DFT-PBEsol run on Al₂GaN₂As (P1), neutral Vac_Al defect (next to 1 N), vs. pure elements, 24 atoms/cell finished: E_form = 1.65 eV
DFT-r2SCAN run on FeSi-type GaPd, Sn_Ga defect, 1 in every 16 substituted finished: D(E) averaged from about 0.4 eV below to about 0.4 eV above EF = 0.235 states/eV per atom
BLYP run on CuNb2O6 (P-1) (remark: not the ground state) finished: maximum local spin moment = 0.599 Bohr magnetons
DFT-HSE06 run on GSO (gadolinium orthosilicate), Sb_Si defect, 1 in every 4 substituted (remark: doubtful) finished: calculated maximum bandgap in the neighbourhood of the Fermi energy = 2.350 eV; vs observed: undoped Gd2SiO5 (monoclinic, P21/c): band gap 5.95 eV (single crystal)